Calculated properties

C2N2NbTi3 (space group R3m, No. 160)
functional: PBEsol
remark: without LO-TO splitting
top optical phonon: 692 cm⁻¹